{"compound": "Ti-V-Ru-Sn compound TiVRuSn", "space_group": "F-43m, no. 216", "system": "(1 1 0) slab, 8.9 Å film", "method": "DFT-HSE06", "remark": "doubtful: it includes the strain energy of another functional's geometry", "surface energy [J/m2]": 2.12}
{"compound": "Ag2GeSiSr(1 0 0)", "space_group": "I4mm, no. 107", "system": "8.7 Å film", "method": "HISS", "remark": "doubtful: it includes the strain energy of another functional's geometry", "surface energy [J/m2]": 0.96}
{"compound": "Ca-La-Zn-Ga compound Ca2LaZn2Ga2", "space_group": "R-3m, no. 166", "system": "(11-20) slab, 4.4 Å film", "method": "DFT-r2SCAN", "surface energy [J/m2]": 0.95}
{"compound": "Pt-Cu-Al compound PtCuAl", "space_group": "P-3m1, no. 164", "system": "(11-20) slab, 4.2 Å film", "method": "DFT-r2SCAN", "surface energy [J/m2]": 1.54}
{"compound": "Ta-Ru compound Ta2Ru3", "space_group": "I4/mmm, no. 139", "system": "(1 1 0) slab, 6.7 Å film", "method": "PET-MAD-S 1.6 (machine-learned potential)", "surface energy [J/m2]": 2.76}
{"compound": "InAl3P2Sb2", "space_group": "R3m", "system": "(11-20) surface, 4.2 Å film", "method": "PET-MAD-S 1.6 (machine-learned potential)", "surface energy [J/m2]": 0.53}
{"compound": "Nb-Ir-Ga compound NbIr5Ga4", "space_group": "P4/mmm, no. 123", "system": "(1 1 0) slab, 8.3 Å film", "method": "DFT-r2SCAN", "surface energy [J/m2]": 1.93}
{"compound": "K2HgTe2", "space_group": "C2/m", "system": "(110) surface, 14.6 Å film", "method": "HISS", "remark": "doubtful: it includes the strain energy of another functional's geometry", "surface energy [J/m2]": 0.19}
{"compound": "iridium nickel silicide (IrNiSi)", "space_group": "F-43m, no. 216", "system": "(1 1 0) slab, 7.7 Å film", "method": "DFT-r2SCAN", "surface energy [J/m2]": 2.24}
{"compound": "GaNbO4 (gallium niobate)", "space_group": "P2/c, no. 13", "system": "(0 0 1) slab, 9.9 Å film", "method": "DFT-PBEsol", "surface energy [J/m2]": 1.31}
{"compound": "GePtSb(0 1 0)", "space_group": "P21/c, no. 14", "system": "9.7 Å film", "method": "PET-MAD-S 1.6 (machine-learned potential)", "surface energy [J/m2]": 1.04}
{"compound": "Ti2AlO5", "space_group": "Cmcm", "system": "(001) surface, 9.7 Å film", "method": "r²SCAN+D3(BJ)", "surface energy [J/m2]": 1.84}
{"compound": "Pb4SSe3(0 1 0)", "space_group": "C2/m, no. 12", "system": "10.7 Å film", "method": "SCAN", "remark": "doubtful: it includes the strain energy of another functional's geometry", "surface energy [J/m2]": 0.47}
{"compound": "BiC4Y8(1 1 0)", "space_group": "C2/m, no. 12", "system": "6.9 Å film", "method": "DFT-r2SCAN", "surface energy [J/m2]": 1.20}
{"compound": "Sr2Nb2O7 (strontium pyroniobate)", "space_group": "C2/m, no. 12", "system": "(1 1 0) slab, 5.6 Å film", "method": "DFT-PBEsol", "surface energy [J/m2]": 0.62}
{"compound": "nickel zinc germanide (Ni2Zn2Ge)", "space_group": "P-3m1, no. 164", "system": "(10-10) slab, 10.2 Å film", "method": "DFT-HSE06", "remark": "doubtful: it includes the strain energy of another functional's geometry", "surface energy [J/m2]": 1.56}
{"compound": "Y-Pd-Cu-Al compound Y2PdCuAl4", "space_group": "Amm2, no. 38", "system": "(0 1 0) slab, 8.5 Å film", "method": "DFT-HSE06", "remark": "doubtful: it includes the strain energy of another functional's geometry", "surface energy [J/m2]": 1.57}
{"compound": "palladium telluride (Pd2Te3)", "space_group": "R-3m, no. 166", "system": "(11-20) slab, 4.0 Å film", "method": "DFT-PBEsol", "surface energy [J/m2]": 0.50}
{"compound": "lanthanum nickel antimonide (LaNiSb)", "space_group": "P63/mmc, no. 194", "system": "(11-20) slab, 4.4 Å film", "method": "r²SCAN+rVV10", "surface energy [J/m2]": 1.21}
{"compound": "Sc2HfIr2", "space_group": "P-3m1", "system": "(11-20) surface, 6.7 Å film", "method": "DFT-PBEsol", "surface energy [J/m2]": 1.82}
{"compound": "hafnium platinum nickel silicide (Hf2PtNiSi2)", "space_group": "R3m, no. 160", "system": "(11-20) slab, 10.4 Å film", "method": "r²SCAN+rVV10", "surface energy [J/m2]": 2.55}
{"compound": "Ca-Ir-Zn compound Ca2IrZn6", "space_group": "P-3m1, no. 164", "system": "(0001) slab, 11.9 Å film", "method": "MACE-MPA-0 (machine-learned potential)", "surface energy [J/m2]": 0.77}
{"compound": "Ir4CuAl5", "space_group": "P4/mmm", "system": "(110) surface, 8.4 Å film", "method": "rev-vdW-DF2", "remark": "doubtful: it includes the strain energy of another functional's geometry", "surface energy [J/m2]": 1.94}
{"compound": "Al2AsP(1 0 0)", "space_group": "Pca21, no. 29", "system": "13.6 Å film", "method": "DFT-PBEsol", "surface energy [J/m2]": 0.72}